First-principles data

Lu on Hf's site next to Nb on Hf's site in monoclinic HfO2 in P21/c (charge +1, spin 1/2, about C1 symmetry, nucleus: Hf with 7 O at 2.06 to 2.18 Å, 2.16 Å from the atom with the most spin) was studied in r²SCAN on HSE06 geometries, where its local spin population from Voronoi analysis equals -0.014 electrons.